Computed values

At the r²SCAN+rVV10 with spin–orbit coupling level, an extra Al atom on the Se side of free-standing Janus monolayer WSSe in the 2H phase (remark: such values missed their lab check) shows a donor level (+/0) above Ev of 1.04 eV, a donor ionization energy (+/0) of 0.54 eV, a vacuum-aligned ε(+1/0) of -4.39 eV, an acceptor ionization energy (0/-) of 1.88 eV, an acceptor level (0/-) below Ec of -0.30 eV and a vacuum-aligned ε(0/-1) of -3.55 eV.
At the r²SCAN + harmonic transition-state theory level, O vacancy near the amorphous HfO2/amorphous SiO2 interface (model 2) (1.2 Å into the amorphous SiO2 from interface 1, total charge 0, reaction: Si-Si + H2 → Si-H + H-Si) (remark: one path at one site in one model; an end point may not be fully relaxed; may include a change elsewhere in the stack; the products have a lower arrangement; only H's modes are counted; no tunnelling; not checked against measurements) shows a reverse H/D kinetic isotope effect at 125 °C of 2.6 and a reverse H/D kinetic isotope effect at 400 °C of 1.9.
At the harmonic transition-state theory on r²SCAN+rVV10//rev-vdW-DF2 level, the reaction RhO(chd)* → Rh(chd)* + O* on Rh(100) (chd: 1,3-cyclohexadiene) (remark: the same calculation in rev-vdW-DF2 missed its lab check on barriers) shows a lg(k_fwd/s⁻¹) at 200 °C of 10.8, a lg(k_fwd/s⁻¹) at 300 °C of 11.2, a lg(k_fwd/s⁻¹) at 400 °C of 11.5 and a log10 of the reverse rate constant in s⁻¹ at 300 °C, per site at unit coverages of 9.9.
According to rev-vdW-DF2, the reaction Hf(MeCp)2* + H* → Hf(MeCp)* + MeCpH* on Si-terminated HfSi(210) (axes b < c < a) (MeCpH: 1-methylcyclopentadiene) (remark: this method puts whole depositions too far uphill) has a reaction energy relative to isolated adsorbed species, without coadsorbate interactions of 0.48 eV.
According to DFT-PBEsol, Ce-substituted Pca2₁ ZrO2, 12.5% of cation sites ((001) epitaxial film, biaxial strain of 0%, alloy modelled by one Zr28Ce4O64 SQS, spatially uniform switching by oxygen transit through the metal planes, via Pbcm) (remark: the same calculation in r2SCAN+rVV10 missed its lab check; real films switch at far lower fields) has an intrinsic Ec from the steepest slope of the path (forward) of 13.6 MV/cm and an intrinsic switching field from the maximum slope of the energy path, backward of 13.5 MV/cm.
According to LAK on r²SCAN geometries, a Zn atom (bonded to 4 O; 3.04 Å from the defect) at interstitial H (charge +1; as a hydroxyl; nearest metals Ga at 2.2 Å, Zn at 2.4 Å, Zn at 2.6 Å, Ga at 2.9 Å and In at 2.9 Å) in amorphous multicomponent oxide with In, Ga and Zn cations in a mole ratio of 2:1:3 (remark: such values missed their lab check; a learned potential made the glass) has a ⁶⁷Zn quadrupole coupling C_Q (eQV_zz/h) of -18.6 MHz.
According to r²SCAN+rVV10, the reaction AlMe3 → AlMe2* + Me* (dissociative adsorption) on clean (0001) surface of Re (in-plane supercell area 1.05 nm²) (remark: this method missed its lab check on barriers) has a transition-state energy relative to the adsorbed state of 0.07 eV, an apparent barrier referenced to separated reactants of -2.12 eV, a reverse barrier of 0.38 eV and an overall reaction barrier, maximum energy rise from any state to a subsequent state of 0.07 eV.
At the PBEsol ΔSCF on r²SCAN+rVV10 geometries level, a surface Hf atom (bonded to 6 O; 0.9 Å below the adsorbate-free surface's top heavy atom) beside reacted HCOOH (split into CHO2 (on Hf) and H (on O)) on clean (001)-oriented monoclinic HfO2 surface (coverage = 0.95/nm2) (remark: its lab check passed, but had no case like this; the surface is metastable, as it has a lower form; its calibration, in a metal, may not carry over; other products may be lower; less sure for a transition metal in a compound) shows a BE(Hf 4f7/2) relative to E_vac of the surface prior to adsorption (single-line experimental calibration) of 21.80 eV.